First-principles data

| Formula | Space group | Case | Functional | Result |
|---|---|---|---|---|
| Mg2ZnAs2 | P3m1 | - | DD-RSH-CAM with spin-orbit coupling | computed difference between the lowest direct and fundamental band gaps (E_dir − Eg) in DD-RSH-CAM 0.37 eV |
| La4GeTe3 | Cmmm | - | r²SCAN+rVV10 | heat of formation -1.71 eV/atom |
| Na6Hf2O7 | P-1 | - | DFT (r2SCAN) | heat of formation -2.54 eV/atom |
| CaC | C2/m | - | DFT (r2SCAN) | phonon-limited electrical resistivity at 300 K in the lowest-resistivity direction 18.06 micro-ohm cm |
| Hg6Tl | P4/mmm | (112) surface | DFT (r2SCAN) | surface energy per unit area 0.23 J m-2 |
| Hf2CuGe2 | P4/mbm | (221) surface | DFT (r2SCAN) | surface energy per unit area 1.47 J m-2 |
| Ca2Pd2Al | C2/c | - | DFT (r2SCAN) | volume per atom 21.6 Å³ per atom |
| In6Se7 | P21/m | - | Boltzmann equation in r²SCAN+rVV10 | wave-like tunneling fraction of the lattice thermal conductivity at 300 K from the Boltzmann transport equation with r2SCAN 42.27 %; mean relative phonon linewidth at 300 K (dispersion-corrected r2SCAN) 5.7 % |